compound; symmetry; system; method; average DOS within approximately ±0.4 eV of the Fermi level [states/eV per atom]
Ba3Sc2BiO9; P-3m1; Sr atom occupying a Ba lattice site (site 2 of 2), 1 in 6; r2SCAN; 0.593
Ba2S; P4/nmm; -; PBEsol; 0.834
scandium monotelluride (ScTe); P63/mmc; In atom occupying a Sc lattice site, 1 in 16; LDA; 0.652
Hf7Nb12Mo2W7C21; P1; close pair; PBEsol; 0.319